Calculated properties

BAs [F-43m], N on As's site at the coherent twin boundary on (111), a rotation twin, charge 0 | r²SCAN (VASP) | Bader charge of N (on the site nearest the fault plane) -2.0 e | shortest N-B distance (on the site nearest the fault plane) 1.716 Å | displacement of N off its site (on the site nearest the fault plane) 0.02 Å | Bader charge of N (far from the fault) -2.0 e | shortest N-B distance (far from the fault) 1.716 Å | displacement of N off its site (far from the fault) 0.00 Å
amorphous SiO2 with 4.1 F per nm², N atom (bonded to H, C and N) of intact adsorbed 1,2,4-triazole, coverage 0.69 per nm² | r²SCAN on r²SCAN+rVV10 geometries (remark: one small patch, and a learned potential made the glass; the surface is metastable, as it has a lower form) | Bader charge of N (ground state) -0.90 e | Bader charge of N (with the core hole, counting its charge) -1.01 e | adsorbate's gain of Bader electrons with the core hole (which overstates the charge transfer) 0.10
beta-Si3N4 [P63/m], Hf on Si's site next to interstitial O, charge -2, atom: N with 2 Si at 1.70 Å and 1 Hf at 2.03 Å, 2.0 Å from the defect | DFT-r2SCAN | Bader charge of N (ground state) -2.13 e | change in the Bader charge of N (from the perfect crystal) 0.18 e
wurtzite GaN [P63mc], B on Ga's site next to In on Ga's site, charge 0, atom: N with 1 B at 1.62 Å, 2 Ga at 1.98 to 1.99 Å and 1 In at 2.14 Å, 1.6 Å from the defect | DFT-r2SCAN | Bader charge of N (ground state) -1.73 e | change in the Bader charge of N (from the perfect crystal) -0.12 e